Computed values

## Ti3ON3 (I-43m)
DFT (r2SCAN) results
avg. Bader charge (Ti): 2.04 e
avg. Bader charge (O): -1.19 e
avg. Bader charge (N): -1.64 e

## Ti6RhSn2 (P-62m)
DFT (r2SCAN) results
computed electronic band gap E_g with SOC included: 0.00 eV